Mo2V3W3 (Immm) by PET-OMat-S (machine-learned potential) -> bulk modulus K 243 GPa